Calculated properties

Task: estimate the SCAN result for rutile-type WO2.
Answer: DOS near EF (about ±0.2 eV) 0.279 states/eV per atom